First-principles data

Task: estimate the DFT (r2SCAN) result for Ti$_{2}$W$_{5}$ (#69) ((001) in-plane biaxial strain of -2.25%).
Answer: longest center-to-vertex distance in the Ti coordination polyhedron 2.775 Å and perpendicular strain ε$_{⊥}$ along the (001) normal 1.968 %

Q: What does hybrid DFT (HSE06) give for TiSn$_{3}$O$_{8}$ (#71)?
A: The longest center-to-vertex distance in the Ti coordination polyhedron is 1.996 Å.

Task: estimate the DFT (r2SCAN) result for Ti2Co3NiSiGe3 (P1).
Answer: longest center-to-vertex distance in the Ti coordination polyhedron 3.219 Å